When the etch step (*Si)2(*SiF)Si• + Cl2(g) → (*Si)2(*SiF)SiCl + Cl(g) (the dangling bond taking Cl from Cl2) on Si(100)-(2×1), with one F on each dimer atom (1.18 nm² cell) is calculated with HSE06-D3(BJ)//r²SCAN+rVV10 (remark: not checked against measurements; other bonds change too; the path was followed in a higher electronic state), the desorption energy of the gaseous reaction product is 1.79 eV.